Calculated properties

Si (Fd-3m, No. 227), B_Si at the 30° Shockley partial, Burgers vector 1/6⟨112⟩, line along ⟨110⟩, glide plane (111), core structure: glide set, with its core atoms paired along the line, one defect per 15.4 Å of line by HSE06 on r²SCAN geometries (remark: the same calculation in r2SCAN missed its lab check) -> defect–dislocation interaction energy, attraction counted as positive, Fermi energy 0.16 eV above the valence band edge 0.26 eV, defect–dislocation interaction energy, attraction counted as positive, Fermi energy 1.11 eV above the valence band edge 0.26 eV